{"formula": "PtAu4", "sg": "Immm", "xc": "DFT-PBEsol", "atomic volume [Å³/atom]": 16.6}